formula	space group	case	method	remark	result
K2NiF4-type Ca2GeO4	I4/mmm	-	RPA on RPBE's orbitals, for r2SCAN+rVV10's lowest face	-	RPA surface energy 1.04 J/m^2
zinc-blende BeTe	-	-	r2SCAN, without spin-orbit coupling, averaged at 300 K, over all directions	-	average effective mass of holes 0.41 m0
TaRu3 intermetallic	No. 194	-	r²SCAN	-	mean atomic volume 14.5 Å³/atom
In2GeTe	No. 122	neutral point defect V_Te, Te-rich	r²SCAN	-	formation enthalpy 2.86 eV
Ru2Be2Ga	P4/mbm	-	r²SCAN	-	mass density 8.75 g/cm³; decomposition energy (negative if stable) -32 meV per atom; E_coh 5.05 eV per atom; density of states at the Fermi energy 0.20 per eV per atom
Ba3Fe2O6 (barium iron oxide)	No. 14	-	r²SCAN	-	bulk elastic modulus 40 GPa
V2PtC	P63/mmc	(0001) surface	BEEF-vdW, on RPBE's structures	-	CO adsorption energy (BEEF-vdW) -2.37 eV
Bi2MgO4 (bismuth magnesium oxide)	No. 12	point defect Mn_Bi	the study of a defect in HSE06 (with r2SCAN's lattice and size correction)	-	donor ionisation energy E_C − E_D calculated with HSE06 1.88 eV; HSE06 defect acceptor level above the VBM 2.10 eV; HSE06 ionization energy of the deepest defect level, measured from the nearer band edge 1.43 eV
ZnBeTe2	P-4m2	Sb on Be's site	the study of a defect in HSE06 (with r2SCAN+rVV10's lattice and size correction)	-	donor ionisation energy E_C − E_D calculated with HSE06 1.19 eV; HSE06 defect acceptor level above the VBM 1.63 eV; HSE06 ionization energy of the deepest defect level, measured from the nearer band edge 1.19 eV
ThAu2 intermetallic	No. 191	-	r2SCAN+rVV10	-	magnetic moment per atom 0.00 μ_B/atom
ScAsO3	No. 160	-	r²SCAN	-	mass density 3.84 g/cm³; decomposition energy (negative if stable) 29 meV per atom; E_coh 5.62 eV per atom
FeCd3Zn4Sn8Sb16	No. 82	-	r2SCAN+rVV10	-	shear modulus G 22 GPa; E-modulus 58 GPa
CrB-type NiB	-	(130) face, no spin	r²SCAN	-	work function φ 5.32 eV
BiIrS (bismuth iridium sulfide)	No. 198	-	HSE06 with spin-orbit coupling where it matters, at 300 K	-	HSE06 density-of-states hole mass m_dh 1.27 m0
Ga7Al24CrN32	Cm	-	r²SCAN	-	mean atomic volume 10.7 Å³/atom
Tm2Co3Si (thulium cobalt silicide)	No. 194	-	r²SCAN	4f moments left out	maximum local moment m_max 1.47 μ_B; saturation magnetic polarisation J_s 0.00 T; absolute value of the spin polarization at E_F 0.00 %; energy of the lowest non-ferromagnetic order relative to the ferromagnetic state -7 meV per magnetic atom
Pd5PbSb (palladium lead antimonide)	No. 123	(102) face	r²SCAN	-	work function φ 4.43 eV
Sm2CuGe2O8	Cm	-	r²SCAN	-	shear modulus G 43 GPa; E-modulus 113 GPa
Pt3In2 intermetallic	No. 194	-	r²SCAN	-	magnetic moment per atom 0.00 μ_B/atom
stannite-type CuZn2GaSe4	-	-	HSE06 with spin-orbit coupling where it matters, averaged at 300 K, over all directions	-	average hole effective mass (HSE06) 0.68 m0
NaGaSi2O6	C2/c	-	HSE	-	computed minimum direct band gap 6.63 eV
PbZn7Ga16Ge8N32	No. 121	-	r2SCANh	-	computed band gap with SOC 1.23 eV; mass density 6.34 g/cm³; decomposition energy (negative if stable) 62 meV per atom
Ti3CSe	Cmcm	-	GGA-PBEsol	-	bulk elastic modulus 161 GPa
Ca4GeN4	No. 14	point defect Zn_i	r2SCAN, against HSE06's band edges	-	donor ionization energy ΔE_D from the conduction band edge 1.05 eV; deepest defect level measured from the nearest band edge 1.05 eV
Sr2SiS4	No. 4	(011) face	r2SCAN+rVV10	-	E_surf 0.46 J/m^2
CaHfO3 (calcium hafnium oxide)	No. 148	-	r²SCAN	-	magnetic moment per atom 0.00 μ_B/atom
Zr4Cu3 intermetallic	No. 139	(107) face	r²SCAN	-	E_surf 1.74 J/m^2
Bi3ScO6	Ia-3	-	HSE	-	computed minimum direct band gap 3.29 eV
Hf3Al3C5	P63/mmc	dilute H solute	r²SCAN	-	enthalpy of solution of H substituting for C 1.43 eV; enthalpy of solution of H substituting for C at the solubility limit 1.70 eV; misfit volume of substitutional hydrogen on the carbon sublattice -0.7 Å^3
Hf2AuAl3 intermetallic	No. 166	(11-23) face	r²SCAN	-	E_surf 1.88 J/m^2
ScRh2Sn2 intermetallic	No. 59	(011) face	r²SCAN	-	work function φ 3.46 eV
rosiaite-type SrSb2O6	-	-	HSE	-	computed minimum direct band gap 5.13 eV; mass density 5.43 g/cm³